## ZrHf2N (#71), lattice parameters set to Hf2TiN values
TM results
density of states within about 0.2 eV of the Fermi level: 0.620 states/eV per atom
mean Fermi velocity: 3.710 10⁵ m/s

## Nb (#70), under an applied pressure of 3 GPa
r²SCAN results
density of states within about 0.2 eV of the Fermi level: 1.053 states/eV per atom
mean Fermi velocity: 5.840 10⁵ m/s

## Au2ScMgSi2 (#187)
OFR2 results
density of states within about 0.2 eV of the Fermi level: 0.326 states/eV per atom

## GaCuMo2 (#47)
HSE06 results
density of states within about 0.2 eV of the Fermi level: 0.384 states/eV per atom
mean Fermi velocity: 6.384 10⁵ m/s

## Sn2NiPd (#123)
HSE06 results
density of states within about 0.2 eV of the Fermi level: 0.387 states/eV per atom
mean Fermi velocity: 7.460 10⁵ m/s

## TaTi3Si4 (Pm)
HSEsol results
density of states within about 0.2 eV of the Fermi level: 0.363 states/eV per atom

## Pd2Ta (#63)
r²SCAN results
remark: doubtful
density of states within about 0.2 eV of the Fermi level: 0.448 states/eV per atom

## PtRhFeV (#47)
PBEsol+SOC results
remark: doubtful
density of states within about 0.2 eV of the Fermi level: 0.579 states/eV per atom
largest spin moment on one atom: 2.595 μB
largest orbital moment on one atom, in size: 0.058 μB

## Si2CGe (#115), under an applied pressure of 5 GPa
MS-PBEl results
density of states within about 0.2 eV of the Fermi level: 0.160 states/eV per atom
mean Fermi velocity: 4.617 10⁵ m/s

## V3Fe (Pm-3n), -1.5% biaxial strain in the (001) plane
HSE06 results
density of states within about 0.2 eV of the Fermi level: 0.544 states/eV per atom
energy relative to the unstrained cell: 9.408 meV/atom
mean in-plane stress, positive in tension: -8.450 GPa

## Ca2Co3Pt (R-3m)
WC results
density of states within about 0.2 eV of the Fermi level: 1.050 states/eV per atom
spin polarisation near the Fermi level: -58.50 %
largest spin moment on one atom: 1.531 μB

## Al2ZrHf (#38)
HSE06 results
density of states within about 0.2 eV of the Fermi level: 0.466 states/eV per atom
mean Fermi velocity: 5.834 10⁵ m/s

## InMg3Ni2Rh2 (#69), (100)-plane biaxial strain: -3%
r²SCAN results
density of states within about 0.2 eV of the Fermi level: 0.284 states/eV per atom
energy relative to the unstrained cell: 15.55 meV/atom
mean in-plane stress, positive in tension: -5.471 GPa

## CuSc2Mg2 (#139)
r²SCAN+rVV10 results
density of states within about 0.2 eV of the Fermi level: 0.636 states/eV per atom

## Au2Nb5Ta3 (#38), under an applied pressure of 8 GPa
r²SCAN results
density of states within about 0.2 eV of the Fermi level: 0.840 states/eV per atom

## CuTe2S (#8)
HSE06 results
density of states within about 0.2 eV of the Fermi level: 0.218 states/eV per atom
mean Fermi velocity: 7.347 10⁵ m/s

## Zr3Ge (#221), lattice parameters set to Ti3Ge values
HSE06 results
density of states within about 0.2 eV of the Fermi level: 0.698 states/eV per atom
mean Fermi velocity: 5.373 10⁵ m/s

## ZnY2 (#140)
r²SCAN results
density of states within about 0.2 eV of the Fermi level: 1.498 states/eV per atom
Drude plasma energy (mean over directions): 2.968 eV
Drude plasma energy (in the basal plane): 2.202 eV
Drude plasma energy (along c): 4.090 eV
resistivity times mean free path, ρλ (mean over directions): 15.04 10⁻¹⁶ Ω m²
resistivity times mean free path, ρλ (in the basal plane): 21.02 10⁻¹⁶ Ω m²

## Nb3B4 (#71), shear strain of +3% between the [010] and [001] directions
LDA results
density of states within about 0.2 eV of the Fermi level: 0.305 states/eV per atom

## Cu3La (#166)
HSE06 results
density of states within about 0.2 eV of the Fermi level: 0.502 states/eV per atom
mean Fermi velocity: 5.116 10⁵ m/s

## PtCd (P4/nmm)
r²SCAN results
density of states within about 0.2 eV of the Fermi level: 0.446 states/eV per atom
Drude plasma energy (mean over directions): 6.329 eV
Drude plasma energy (in the basal plane): 6.682 eV
Drude plasma energy (along c): 5.555 eV
resistivity times mean free path, ρλ (mean over directions): 9.994 10⁻¹⁶ Ω m²
resistivity times mean free path, ρλ (in the basal plane): 8.533 10⁻¹⁶ Ω m²

## MoWTaP3 (#146)
HISS+SOC results
density of states within about 0.2 eV of the Fermi level: 0.377 states/eV per atom

## NbPtNi4 (F-43m)
r²SCAN results
density of states within about 0.2 eV of the Fermi level: 0.722 states/eV per atom

## MoTa3 (#63), lattice parameters set to V3Mo values
TPSS results
density of states within about 0.2 eV of the Fermi level: 0.753 states/eV per atom